Computed values

1. Al2PAs (R3m), -1.2% biaxial strain in the (11-20) plane: GW (G₀W₀@PBE) calculated E_g^dir 2.896 eV
2. ZnIn2O4 (zinc indate) (No. 62), +2.4% axial strain in the [100] direction: DFT (LDA) calculated E_g^dir 0.637 eV